When Y on Hf's site next to interstitial H in HfO2 (Pca21) (charge +1, C1 symmetry, local vibrational mode: the highest of 2, mainly a stretch of O-H) is calculated with r²SCAN, the fractional contribution of the defect's hydrogen atom to the kinetic energy of the mode is 0.94 and the mode kinetic energy fraction on O at 0.97 Å from the defect's H is 0.06.
When the B-Li pair (BGa–LiGa) in wurtzite GaN (charge -1, C1 symmetry, local vibrational mode: the 2nd highest of 9) is calculated with r²SCAN (remark: may lie within the host's longitudinal optical band), the fractional contribution of the defect's boron atom to the kinetic energy of the mode is 0.36, the mode kinetic energy fraction on N at 1.66 Å from the defect's B is 0.11, the mode kinetic energy fraction on N at 1.60 Å from the defect's B is 0.09, the mode kinetic energy fraction on N at 1.67 Å from the defect's B is 0.05, the mode kinetic energy fraction on N at 1.65 Å from the defect's B is 0.05 and the mode kinetic energy fraction on N at 1.96 Å from the defect Li atom (higher value of 2 such neighbors) is 0.05.
We ran r²SCAN on the B-B pair (BC–BSi) in 3C-CSi (3C polytype, charge -1, C3v symmetry, local vibrational mode: the 2nd highest of 2, 2-fold degenerate, in a phonon gap) and found that its mode KE fraction on one C at 1.70 Å from defect B (max. of 3 values) is 0.21, its kinetic energy fraction of the mode localized on the 2nd largest contributor of the 3 C neighbors at 1.70 Å from the defect B is 0.20, its mode KE fraction on one C at 1.70 Å from defect B (3rd highest of 3 values) is 0.20 and its fraction of the mode's kinetic energy on the defect B atom nearest to C is 0.16.
We ran r²SCAN on the Mg-H pair ($\mathrm{Mg_{Ti}}$–$\mathrm{H_{i}}$) in antiferrodistortive O$_3$SrTi (charge -1, Cs symmetry, local vibrational mode: the 3rd highest of 3, a bend or wag of H across its bond to O) (remark: the perfect host has unstable modes in r2SCAN) and found that its fractional contribution of the defect's hydrogen atom to the kinetic energy of the mode is 0.96 and its angle of the mode eigenvector to the crystallographic c axis at the defect's hydrogen atom is 74 °.
When the B-Co pair ($\mathrm{B_{Si}}$–$\mathrm{Co_{i}}$) in diamond cubic Si (charge 0, C3v symmetry, local vibrational mode: the 2nd highest of 2, 2-fold degenerate) is calculated with r²SCAN (remark: less sure, as it changed much in a smaller cell), the fractional contribution of the defect's boron atom to the kinetic energy of the mode is 0.32, the mode KE fraction on one Si at 2.15 Å from defect B (max. of 3 values) is 0.06, the kinetic energy fraction of the mode localized on the 2nd largest contributor of the 3 Si neighbors at 2.15 Å from the defect B is 0.06 and the mode KE fraction on one Si at 2.15 Å from defect B (3rd highest of 3 values) is 0.04.
We ran r²SCAN on the B-P pair (BGe–PGe) in zinc-blende Si$_{0.5}$Ge$_{0.5}$ (an ordered alloy, charge 0, Cs symmetry, local vibrational mode: the 10th highest of 10, in a phonon gap) and found that its fractional contribution of the defect's phosphorus atom to the kinetic energy of the mode is 0.21, its squared amplitude of the normalized mass-weighted eigenvector on a Ge atom close to the defect is 0.09, its greater of the fractional contributions to the mode kinetic energy from the 2 Si neighbours 2.36 Å away from the P of the defect is 0.07, its mode KE fraction on one Si at 2.36 Å from defect P (lower of 2 values) is 0.06 and its vibration angle of the defect's P atom from a ⟨110⟩ direction is 2 °.
We ran r²SCAN on Ga on In's site next to N on O's site in bixbyite In2O3 (Ia-3) (charge +2, C1 symmetry, local vibrational mode: the 2nd highest of 2, mainly a stretch of Ga-N) (remark: may lie within the host's longitudinal optical band) and found that its fractional contribution of the defect's nitrogen atom to the kinetic energy of the mode is 0.39, its squared amplitude of the normalized mass-weighted eigenvector on an O atom close to the defect is 0.08, its fractional contribution to the mode kinetic energy from a Ga neighbour 1.92 Å away from the N of the defect is 0.06 and its vibration angle of the defect's N atom from a ⟨100⟩ direction is 17 °.
When the Al-vacancy pair (AlLa–VO) in hexagonal La$_2$O$_3$ (P$\bar{3}$m1, trigonal) (charge +1, at a 6-fold site of O, C1 but nearly Cs symmetry, local vibrational mode: the highest of 4) is calculated with r²SCAN, the fractional contribution of the defect's aluminum atom to the kinetic energy of the mode is 0.43, the mode kinetic energy fraction on O at 1.80 Å from the defect Al atom (higher value of 2 such neighbors) is 0.34, the fraction of the mode's kinetic energy on an O atom 1.80 Å from the defect's Al (smaller fraction of 2 such atoms) is 0.17 and the angle of the mode eigenvector to the crystallographic c axis at the defect's aluminum atom is 85 °.